DFT results

orthorhombic strontium titanium trioxide (Amm2), uniaxially strained by +0.8% along [100] by PBEsol (remark: doubtful: the cell may not be fully relaxed) → minimum first-shell coordination distance d_min of Ti 1.909 Å, largest Ti–ligand distance in the first coordination shell 1.984 Å